First-principles data

According to DFT-r2SCAN, a Ga atom (neighbours O at 1.86, 1.89 and 1.92 Å; H at 1.54 Å; nearest metal Ga at 2.75 Å; 1.54 Å from the defect) at an O vacancy holding one H (charge -1; as H on metal; the missing O was bonded to 3 In and 1 Ga; nearest metals Ga at 1.9 Å, In at 2.6 Å, In at 2.7 Å, In at 3.1 Å and Ga at 3.2 Å) in amorphous InGaZnO4 of low density (5.53 g/cm³) (remark: such values missed their lab check; a learned potential made the glass; metals trap two of the electrons, and in HSE06 such forms are almost never as stable as charge +1; includes a lasting rearrangement of the glass) has a ⁷¹Ga quadrupolar coupling constant C_Q of -33.7 MHz and a ηQ of 0.41.